Calculated properties

| crystal | space group | system | method | remark | magnetic moment per atom [Bohr magnetons per atom] |
|---|---|---|---|---|---|
| FeRhPd | P4/nmm, tetragonal | - | SCAN+rVV10 | - | 1.20 |
| CeSn | Pm-3m | - | BLYP | - | 0.61 |
| Cu2NiSnO4 | P2/m | spins up-down-up-down | GGA-PBEsol | - | 0.00 |
| Ti6Ga2C | Fm-3m, cubic | - | r²SCAN | - | 0.32 |
| FeMn4In5 | P4/mmm, tetragonal | - | r²SCAN | - | 1.63 |
| Co2Pt5Ni3 | C2/m, monoclinic | +1.6% biaxial strain in the (001) plane | PBEsol+SOC | - | 0.75 |
| TbPtAs | P42/mmc, tetragonal | - | GGA-PBEsol | - | 1.97 |
| Ti2Cu3 | I4/mmm, tetragonal | +1% biaxial strain in the (001) plane | HISS | doubtful: the k-mesh, or the interpolation on it, may be too coarse | 0.39 |
| MoPtCo | P21/m | - | HSE06 | - | 0.54 |
| MoNi3Ag4 | R3m, rhombohedral | - | r²SCAN | - | 0.23 |
| Ti3RuCoCu | I4/mmm, tetragonal | I4/mmm order with 80% unlike pairs | GGA-PBEsol | - | 0.08 |
| TlNiScF6 | P312, trigonal | - | TPSS | - | 0.22 |
| Cr3Zn3O8 | R-3m, rhombohedral | spins up-up-down | GGA-PBEsol | - | 0.18 |
| YVNi4 | F-43m, cubic | - | r2SCAN+SOC | not the ground state | 0.43 |
| YMnTiSn2 | I-4m2, tetragonal | - | PBEsol+SOC | doubtful | 0.29 |
| Y2Rh2Co | Immm, orthorhombic | at 15 GPa | GGA-PBEsol | - | 0.18 |
| CrCo2Ir2ZnGa2 | P4mm | - | BEEF-vdW | - | 0.36 |
| Mn2O3 | R-3c, rhombohedral | - | HSE06 | - | 0.00 |
| Mn3Pt12Cu | P4/mmm | - | PBEsol+SOC | - | 0.79 |
| Ba2SrFeO6 | Fm-3m | - | optB88-vdW | - | 0.40 |
| Ni3AuAl2 | P6/mmm, hexagonal | on the lattice of Ni3AuIn2 | GGA-PBEsol | doubtful | 0.00 |
| TiWMoCo | Imm2, orthorhombic | on the lattice of TiNbMoCo | HSE06 | - | 0.42 |
| Mn3NbHg8 | P3m1, trigonal | at 10 GPa | GGA-PBEsol | - | 0.79 |
| LiSc2OsO6 | P21/c, monoclinic | - | r2SCAN-L | - | 0.30 |